compound, symmetry, system, theory, remark, result, experimental value
Ga2SbAs, Imm2, -, DFT (r2SCAN), -, density 5.125 g/cm³; mean distance to the nearest neighbour 2.514 Å; lattice constant a 8.368 Å; lattice constant b 10.18 Å; lattice constant c 10.22 Å, -
AgCd2AlSe4, I-42m, -, hybrid DFT (HSE06), -, density 5.224 g/cm³; mean distance to the nearest neighbour 2.498 Å; lattice constant a 6.082 Å; lattice constant c 11.61 Å; mean distance from the Se site to its 4 nearest neighbours 2.599 Å, -
ScBN2, R3m, -, hybrid DFT (HSE06), -, density 3.490 g/cm³; mean distance to the nearest neighbour 1.700 Å; lattice constant a 3.006 Å; lattice constant c 15.29 Å; mean distance from the Sc site to its 4 nearest neighbours 2.013 Å, -
ZnCaSSe, R3m, -, DFT (PBEsol), -, density 3.423 g/cm³; mean distance to the nearest neighbour 2.444 Å; lattice constant a 4.162 Å; lattice constant c 21.00 Å; mean distance from the Ca site to its 4 nearest neighbours 2.683 Å, -
SnInAg, F-43m, -, DFT (r2SCAN), -, density 7.668 g/cm³; mean distance to the nearest neighbour 2.885 Å; lattice constant a 6.662 Å; mean distance from the Ag site to its 8 nearest neighbours 2.885 Å, -
GaCoMn4, C2/m, -, DFT (PBEsol), doubtful, density 8.576 g/cm³; mean distance to the nearest neighbour 2.403 Å; lattice constant a 7.972 Å; lattice constant b 3.621 Å; lattice constant c 4.974 Å; β of the conventional cell 110.0 °, -
CuPdRh6, C2/m, C2/m atomic arrangement with 83% mixed pairs, DFT (r2SCAN), -, density 11.99 g/cm³; mean distance to the nearest neighbour 2.647 Å; lattice constant a 8.481 Å; lattice constant b 11.38 Å; lattice constant c 7.579 Å; β of the conventional cell 116.6 °, -
AlNi5Fe, P4/mmm, -, DFT (PBEsol), not the ground state, density 7.613 g/cm³; mean distance to the nearest neighbour 2.424 Å; lattice constant a 3.469 Å; lattice constant c 6.820 Å; mean distance from the Fe site to its 12 nearest neighbours 2.452 Å, -
MgMnCl4, P2/m, -, r²SCAN+rVV10, -, density 2.762 g/cm³; mean distance to the nearest neighbour 2.503 Å; lattice constant a 5.801 Å; lattice constant b 3.636 Å; lattice constant c 6.302 Å; β of the conventional cell 90.08 °, -
AlCdAsTe, R3m, -, DFT (r2SCAN), -, density 5.028 g/cm³; mean distance to the nearest neighbour 2.581 Å; lattice constant a 4.237 Å; lattice constant c 21.80 Å; mean distance from the As site to its 4 nearest neighbours 2.554 Å, -
HgZnO2, I41/amd, -, DFT (r2SCAN), -, density 10.07 g/cm³; mean distance to the nearest neighbour 2.099 Å; lattice constant a 4.583 Å; lattice constant c 9.359 Å; mean distance from the Hg site to its 6 nearest neighbours 2.426 Å, -
DyHO2, P21/m, -, DFT (PBEsol), -, density 7.499 g/cm³; mean distance to the nearest neighbour 1.617 Å; lattice constant a 4.264 Å; lattice constant b 3.614 Å; lattice constant c 5.929 Å; β of the conventional cell 108.6 °, density 7.17 g/cm³ (monoclinic)
Al5Co4Hf, P4/mmm, -, DFT (r2SCAN), -, density 7.231 g/cm³; mean distance to the nearest neighbour 2.491 Å; lattice constant a 2.841 Å; lattice constant c 15.62 Å; mean distance from the Hf site to its 12 nearest neighbours 2.914 Å, -
BiMgNaI6, P312, -, DFT (PBEsol), -, density 4.869 g/cm³; mean distance to the nearest neighbour 2.959 Å; lattice constant a 7.545 Å; lattice constant c 7.041 Å; mean distance from the Na site to its 6 nearest neighbours 3.224 Å, -
IrCo3, C2/m, -, DFT (r2SCAN), -, density 12.73 g/cm³; mean distance to the nearest neighbour 2.524 Å; lattice constant a 8.477 Å; lattice constant b 2.627 Å; lattice constant c 4.403 Å; β of the conventional cell 100.9 °, -
MgCaF4, Cmcm, -, DFT (r2SCAN), -, density 3.014 g/cm³; mean distance to the nearest neighbour 2.017 Å; lattice constant a 3.878 Å; lattice constant c 5.367 Å; mean distance from the Ca site to its 8 nearest neighbours 2.485 Å, -
Sc2AsBi, P4/mmm, -, DFT (r2SCAN), -, density 6.476 g/cm³; mean distance to the nearest neighbour 2.883 Å; lattice constant a 4.077 Å; lattice constant c 5.767 Å; mean distance from the Sc site to its 6 nearest neighbours 2.883 Å, -
BiScH2ClI3, P3m1, -, HSE06+D3, -, density 5.689 g/cm³; mean distance to the nearest neighbour 2.619 Å; lattice constant a 3.867 Å; lattice constant c 30.30 Å; mean distance from the Bi site to its 3 nearest neighbours 2.233 Å, -
Ni3Ir5, I-4m2, -, DFT (PBEsol), -, density 18.40 g/cm³; mean distance to the nearest neighbour 2.589 Å; lattice constant a 3.701 Å; lattice constant c 14.99 Å; mean distance from the Ir site to its 12 nearest neighbours 2.630 Å, -
MnFe2Co4Pt2, P3m1, -, DFT (PBEsol), -, density 12.12 g/cm³; mean distance to the nearest neighbour 2.469 Å; lattice constant a 2.617 Å; lattice constant c 18.30 Å; mean distance from the Pt site to its 12 nearest neighbours 2.638 Å, -
MgAl2O4, Cmce, -, hybrid DFT (HSE06), -, density 3.288 g/cm³; mean distance to the nearest neighbour 1.809 Å; lattice constant a 5.552 Å; lattice constant b 10.54 Å; lattice constant c 4.913 Å; mean distance from the Al site to its 4 nearest neighbours 1.778 Å, "MgAl2O4 (spinel, Fd-3m): density 3.578 g/cm³ (71.7 wt% Al2O3)"
NiTa3W2, P4/mmm, -, DFT (r2SCAN), -, density 16.76 g/cm³; mean distance to the nearest neighbour 2.719 Å; lattice constant a 3.248 Å; lattice constant c 9.100 Å; mean distance from the Ta site to its 12 nearest neighbours 2.941 Å, -
CaSnS2, P4/mmm, -, DFT (PBEsol), -, density 4.001 g/cm³; mean distance to the nearest neighbour 2.848 Å; lattice constant a 4.030 Å; lattice constant c 5.696 Å; shortest distance from Sn to another atom 2.848 Å, -
AlTi7N2, Fm-3m, -, DFT (r2SCAN), -, density 4.572 g/cm³; mean distance to the nearest neighbour 2.240 Å; lattice constant a 8.275 Å; mean distance from the Al site to its 12 nearest neighbours 2.926 Å, -
TaInO4, Cmcm, -, hybrid DFT (HSE06), -, density 6.658 g/cm³; mean distance to the nearest neighbour 1.883 Å; lattice constant a 5.986 Å; lattice constant b 8.932 Å; lattice constant c 6.712 Å; mean distance from the Ta site to its 4 nearest neighbours 1.851 Å, -
MgInGaSiO6, R3, -, hybrid DFT (HSE06), -, density 5.616 g/cm³; mean distance to the nearest neighbour 1.866 Å; lattice constant a 4.990 Å; lattice constant c 13.70 Å; mean distance from the Ga site to its 6 nearest neighbours 1.996 Å, -
Ni5Ti2, R-3m, -, DFT (r2SCAN), -, density 7.573 g/cm³; mean distance to the nearest neighbour 2.500 Å; lattice constant a 2.593 Å; lattice constant c 43.95 Å; mean distance from the Ni site to its 12 nearest neighbours 2.543 Å, -
CdSnPb2Te4, R3m, R3m atomic arrangement with 20% mixed pairs, DFT (r2SCAN), -, density 7.391 g/cm³; mean distance to the nearest neighbour 3.163 Å, -
C2H8Cl2N4Te2Zn, P-1, -, HSE06+D3, -, density 2.589 g/cm³; mean distance to the nearest neighbour 1.359 Å; lattice constant a 7.507 Å; lattice constant b 7.653 Å; lattice constant c 12.58 Å; mean distance from the Te site to its first shell of neighbours 2.107 Å, -
Al2Si2O7, P21/m, -, DFT (r2SCAN), -, density 3.281 g/cm³; mean distance to the nearest neighbour 1.649 Å; lattice constant a 4.645 Å; lattice constant b 6.954 Å; lattice constant c 7.283 Å; β of the conventional cell 107.1 °, Al2Si2O7 (metakaolinite): density 2.6 g/cm³ (298 K)
GaAl5P5As, Pmm2, -, DFT (r2SCAN), -, density 2.879 g/cm³; mean distance to the nearest neighbour 2.380 Å; lattice constant a 3.895 Å; lattice constant b 3.895 Å; lattice constant c 16.52 Å; mean distance from the Al site to its 4 nearest neighbours 2.387 Å, -
AlVHf2, P4/mmm, -, DFT (r2SCAN), -, density 9.757 g/cm³; mean distance to the nearest neighbour 2.873 Å; lattice constant a 3.373 Å; lattice constant c 6.507 Å; mean distance from the Al site to its 14 nearest neighbours 3.094 Å, -